DFT results

Calculations on ordered MgSe<sub>0.75</sub>S<sub>0.25</sub> (space group P6<sub>3</sub>mc) with HSE06 (remark: doubtful: it includes the strain energy of another functional's geometry) yield a mixing energy relative to MgSe and MgS in the P63mc structure of 3.467 meV/atom.